Calculated properties

Formula  Symmetry  Method  Average volume per atom [Å³/atom]
monoclinic Rb2TeBr2Cl2I2  C2/m  PET-MAD-S 1.6 (machine-learned potential)  37
triclinic Ga4AlN3As2  P1  r²SCAN  15
GaAl3P3Bi  Cm  SevenNet-l3i5 (machine-learned potential)  23
triclinic La4TeSe2S5  P1  GAM  27
tetragonal Pd8Pt4TiZr3  I4/mmm  HISS  16
tetragonal Au2Zr  I4/mmm  r²SCAN  19
monoclinic Pd2PtAl  C2/m  r²SCAN  15
CoCuCrS4  P222  optPBE-vdW  21
hexagonal SnZr4C2Se  P-6m2  PET-MAD-S 1.6 (machine-learned potential)  17
monoclinic Sc2YLa3O6  C2/m  MACE-MPA-0 (machine-learned potential)  20
monoclinic Mo4ZrHfO16  C2  MACE-MPA-0 (machine-learned potential)  14
monoclinic Al4InN2P3  Cm  vdW-DF2  18